We ran transition-state theory on r2SCAN+rVV10 (no better than guessing on published processes) on the initial uptake of trimethylaluminium after the inhibitor acetic acid (100 Pa; a layer with a one-molecule gap in each cell wherever it stays) on bare Cu(111) versus amorphous Al2O3 with 7.2 OH per nm² (precursor at 10 Pa) (remark: this method missed its lab check on sticking probabilities; first steps on ideal surfaces, not a film's selectivity; one patch of a glass that a learned potential made; the limits are for a further step that takes 1 s or no time; the slab has a lower form; this approach missed its lab check on selectivity; uptake on Al2O3 is rough; uptake on Cu(111) is rough) and found that its lower estimate of log10 of the relative uptake rate, Cu(111) vs. Al2O3, at T = 150 °C is -0.2 and its upper estimate of log10 of the uptake rate on Cu(111) relative to Al2O3 at 150 °C is 2.2.